Computed values

Hf2Ta3Si4 (P21/c) | PET-OMat-S (machine-learned potential) | E_f: -0.75 eV atom⁻¹
Mn5Fe (Cmmm) | PET-OMat-S (machine-learned potential) | average volume per atom: 11.3 Å3/atom